1. ZrO$_{2}$ with a RuSn overlayer: r²SCAN with HSE06 band edges (remark: a learned potential made the glass; doubtful) hole barrier 3.53 eV
2. HfSiO$_{4}$ with an Ag$_{3}$Al overlayer: r²SCAN with HSE06 band edges (remark: a learned potential made the glass; doubtful) hole barrier 4.66 eV
3. Cs (110) (Im$\bar{3}$m) on top of TlBiS$_{2}$ (10$\bar{1}$4) (R$\bar{3}$m): r²SCAN+rVV10 with HSE06 band edges (remark: this method failed a lab check: a barrier's change between two metals on one substrate) hole barrier 1.00 eV
4. HfO$_{2}$ with a Bi overlayer: r²SCAN with HSE06 band edges (remark: a learned potential made the glass; doubtful) hole barrier 3.46 eV
5. Al$_{2}$O$_{3}$ with a Cd overlayer: r²SCAN with HSE06 band edges (remark: a learned potential made the glass; doubtful) hole barrier 4.58 eV
6. HfO$_{2}$ with a Ca$_{3}$Ti overlayer: r²SCAN with HSE06 band edges (remark: a learned potential made the glass; doubtful) hole barrier 4.64 eV
7. Al$_{2}$O$_{3}$ with a Sc$_{3}$Ti overlayer: r²SCAN with HSE06 band edges (remark: a learned potential made the glass; doubtful) hole barrier 4.93 eV
8. Al$_{2}$O$_{3}$ with a HfLa overlayer: r²SCAN with HSE06 band edges (remark: a learned potential made the glass; doubtful) hole barrier 4.95 eV
9. HfO$_{2}$ with a W$_{3}$Al overlayer: r²SCAN with HSE06 band edges (remark: a learned potential made the glass; doubtful) hole barrier 4.21 eV
10. HfO$_{2}$ with a MoTc overlayer: r²SCAN with HSE06 band edges (remark: a learned potential made the glass; doubtful) hole barrier 3.88 eV
11. Ge$_{0.9}$Si$_{0.1}$O$_{1.22}$N$_{0.52}$ on GaN: r²SCAN with hybrid band edges (remark: a learned potential made the glass) hole barrier 0.903 eV
12. Sc3Ca on amorphous HfO2: r²SCAN with HSE06 band edges (remark: a learned potential made the glass; doubtful) hole barrier 4.54 eV
13. Ag (100) (Fm$\bar{3}$m) on top of PbSe (100) (Fm$\bar{3}$m): r²SCAN+rVV10 with HSE06 band edges (remark: this method failed a lab check: a barrier's change between two metals on one substrate) hole barrier 0.504 eV
14. Ti3Bi on amorphous ZrO2: r²SCAN with HSE06 band edges (remark: a learned potential made the glass; doubtful) hole barrier 4.17 eV
15. HfO$_{2}$ with a Cu overlayer: r²SCAN with HSE06 band edges (remark: a learned potential made the glass; doubtful) hole barrier 3.82 eV
16. SiO$_{2}$ with a Mo$_{3}$Ta overlayer: r²SCAN with HSE06 band edges (remark: a learned potential made the glass; doubtful) hole barrier 5.27 eV
17. Sm$_{0.9}$Nb$_{0.1}$O$_{1.6}$ on GaN: r²SCAN with hybrid band edges (remark: a learned potential made the glass; 4f levels left out) hole barrier 0.943 eV
18. monolayer PbI2 on Cu(100): r²SCAN+rVV10 with HSE06 band edges (remark: this method failed a lab check: a barrier's change between two contacts, against spectra) hole barrier 2.76 eV
19. Fm-3m Cu(100) on I4/mmm Bi2O2Te(103): r²SCAN+rVV10 with HSE06 band edges (remark: this method failed a lab check: a barrier's change between two metals on one substrate) hole barrier 0.618 eV
20. HfO$_{2}$ with an Ir$_{3}$Zn overlayer: r²SCAN with HSE06 band edges (remark: a learned potential made the glass; doubtful) hole barrier 3.35 eV
21. SiO$_{2}$ with a Cr$_{3}$Rh overlayer: r²SCAN with HSE06 band edges (remark: a learned potential made the glass; doubtful) hole barrier 4.96 eV
22. Ag3Ni on amorphous HfO2: r²SCAN with HSE06 band edges (remark: a learned potential made the glass; doubtful) hole barrier 3.73 eV
23. Al$_{2}$O$_{3}$ with a Ca$_{3}$Hf overlayer: r²SCAN with HSE06 band edges (remark: a learned potential made the glass; doubtful) hole barrier 5.09 eV
24. Al$_{2}$O$_{3}$ with a Pt$_{3}$Nb overlayer: r²SCAN with HSE06 band edges (remark: a learned potential made the glass; doubtful) hole barrier 3.47 eV